Computed values

At the r2SCAN level, AgCd₂AlTe₄ [I4̄2m, No. 121] shows a bulk modulus K of 44 GPa.

At the HSE06 level, PbBiAsO₅ [P1̄, No. 2] shows a bulk modulus K of 30 GPa.

According to PBEsol, Hf₃ZrO₂Te₂ [P3m1, No. 156] has a bulk modulus K of 133 GPa.

According to PET-OMat-S (machine-learned potential), FeRh₂In [P4/mmm, No. 123] has a bulk modulus K of 170 GPa.

According to BLYP+D3, Na₂MgGeS₄ [I4̄2m, No. 121] has a bulk modulus K of 32 GPa.

At the CHGNet 0.3.0 (machine-learned potential) level, PtSi₂ [Pnnm, No. 58] shows a bulk modulus K of 160 GPa.

According to EAM (force field), FePt₄Ni₂Pd [Pm, No. 6] has a bulk modulus K of 228 GPa.

According to PET-OMat-S (machine-learned potential), Ru₂Co₈Ni [C2/m, No. 12] has a bulk modulus K of 164 GPa.